## RbGe in P-43n, #218
r²SCAN results
4p-projected electron count per Rb site in the occupied bands: 6.0
rubidium 4p band centre (filled states only, valence band top at zero): -12.27 eV
4s-projected electron count per Ge site in the occupied bands: 1.6
germanium 4s band centre (filled states only, valence band top at zero): -7.01 eV
4p-projected electron count per Ge site in the occupied bands: 3.0
germanium 4p band centre (filled states only, valence band top at zero): -1.51 eV

## PaPuSe₄ in P4/mmm, #123
r2SCAN+rVV10 results
4p-projected electron count per Se site in the occupied bands: 4.3
centre of gravity of the occupied Se 4p states with respect to the Fermi energy: -3.20 eV

## Tl₂CdP₂O₇ in C2/c, #15
r²SCAN results
3p-projected electron count per P site in the occupied bands: 1.1
phosphorus 3p band centre (filled states only, valence band top at zero): -5.36 eV
2p-projected electron count per O site in the occupied bands: 5.0
oxygen 2p band centre (filled states only, valence band top at zero): -2.89 eV

## TaCoGa₅ in P4/mmm, #123
r²SCAN results
4p-projected electron count per Ga site in the occupied bands: 2.1
centre of gravity of the occupied Ga 4p states with respect to the Fermi energy: -4.78 eV

## Sr22Nb10O47 in P1
r²SCAN results
4d-projected electron count per Nb site in the occupied bands: 2.6
niobium 4d band centre (filled states only, valence band top at zero): -3.75 eV
2p-projected electron count per O site in the occupied bands: 5.1
oxygen 2p band centre (filled states only, valence band top at zero): -2.30 eV

## RbAgAuBr₆ in P1, #1
r2SCAN+rVV10 results
4p-projected electron count per Rb site in the occupied bands: 6.0
rubidium 4p band centre (filled states only, valence band top at zero): -9.74 eV
4d-projected electron count per Ag site in the occupied bands: 9.6
silver 4d band centre (filled states only, valence band top at zero): -3.49 eV
5d-projected electron count per Au site in the occupied bands: 9.2
gold 5d band centre (filled states only, valence band top at zero): -4.23 eV

## Zr₅C₄N in Immm, #71
r²SCAN results
4d-projected electron count per Zr site in the occupied bands: 2.7
centre of gravity of the occupied Zr 4d states with respect to the Fermi energy: -3.63 eV
2p-projected electron count per C site in the occupied bands: 3.3
centre of gravity of the occupied C 2p states with respect to the Fermi energy: -2.97 eV
2p-projected electron count per N site in the occupied bands: 4.2
centre of gravity of the occupied N 2p states with respect to the Fermi energy: -4.36 eV

## C₃₁H₁₆BF₁₃N₂ in P1, #1
r2SCAN+rVV10 results
2p-projected electron count per N site in the occupied bands: 3.5
nitrogen 2p band centre (filled states only, valence band top at zero): -5.55 eV
2p-projected electron count per F site in the occupied bands: 5.1
fluorine 2p band centre (filled states only, valence band top at zero): -6.39 eV

## Li₃PaPu₂Se₆ in C2/m, #12
r²SCAN results
4p-projected electron count per Se site in the occupied bands: 4.6
centre of gravity of the occupied Se 4p states with respect to the Fermi energy: -3.68 eV

## SrCrRhP₂ in I-4m2, #119
r²SCAN results
3d-projected electron count per Cr site in the occupied bands: 5.2
centre of gravity of the occupied Cr 3d states with respect to the Fermi energy: -2.41 eV
4d-projected electron count per Rh site in the occupied bands: 8.4
centre of gravity of the occupied Rh 4d states with respect to the Fermi energy: -3.46 eV
3p-projected electron count per P site in the occupied bands: 3.9
centre of gravity of the occupied P 3p states with respect to the Fermi energy: -4.08 eV

## Ni₅SnS in P4/mmm, #123
r²SCAN results
3d-projected electron count per Ni site in the occupied bands: 8.9
centre of gravity of the occupied Ni 3d states with respect to the Fermi energy: -2.17 eV
5s-projected electron count per Sn site in the occupied bands: 1.4
centre of gravity of the occupied Sn 5s states with respect to the Fermi energy: -9.13 eV
5p-projected electron count per Sn site in the occupied bands: 3.1
centre of gravity of the occupied Sn 5p states with respect to the Fermi energy: -4.66 eV

## Ba₄CaZr₅O₁₅ in Cmmm, #65
r²SCAN results
5p-projected electron count per Ba site in the occupied bands: 5.9
barium 5p band centre (filled states only, valence band top at zero): -10.71 eV
4d-projected electron count per Zr site in the occupied bands: 1.8
zirconium 4d band centre (filled states only, valence band top at zero): -2.82 eV
2p-projected electron count per O site in the occupied bands: 5.1
oxygen 2p band centre (filled states only, valence band top at zero): -1.74 eV

## NiRh₃B₃ in R-3, #148
r²SCAN results
3d-projected electron count per Ni site in the occupied bands: 8.8
centre of gravity of the occupied Ni 3d states with respect to the Fermi energy: -2.56 eV
4d-projected electron count per Rh site in the occupied bands: 8.1
centre of gravity of the occupied Rh 4d states with respect to the Fermi energy: -3.44 eV
2p-projected electron count per B site in the occupied bands: 2.4
centre of gravity of the occupied B 2p states with respect to the Fermi energy: -5.27 eV

## Sc2Ni3B6 in Cmmm
r²SCAN results
3d-projected electron count per Sc site in the occupied bands: 1.8
centre of gravity of the occupied Sc 3d states with respect to the Fermi energy: -3.16 eV
3d-projected electron count per Ni site in the occupied bands: 8.7
centre of gravity of the occupied Ni 3d states with respect to the Fermi energy: -2.79 eV
2p-projected electron count per B site in the occupied bands: 2.7
centre of gravity of the occupied B 2p states with respect to the Fermi energy: -4.59 eV

## Ni₁₂Pt₂Ge₇ in P-6, #174
r²SCAN results
3d-projected electron count per Ni site in the occupied bands: 8.9
centre of gravity of the occupied Ni 3d states with respect to the Fermi energy: -1.93 eV
5d-projected electron count per Pt site in the occupied bands: 9.1
centre of gravity of the occupied Pt 5d states with respect to the Fermi energy: -3.50 eV
4s-projected electron count per Ge site in the occupied bands: 1.4
centre of gravity of the occupied Ge 4s states with respect to the Fermi energy: -9.83 eV

## Rb₂SrP₄O₁₂ in I-4, #82
r²SCAN results
4p-projected electron count per Rb site in the occupied bands: 6.0
rubidium 4p band centre (filled states only, valence band top at zero): -7.70 eV
3p-projected electron count per P site in the occupied bands: 1.2
phosphorus 3p band centre (filled states only, valence band top at zero): -4.98 eV
2p-projected electron count per O site in the occupied bands: 5.0
oxygen 2p band centre (filled states only, valence band top at zero): -2.19 eV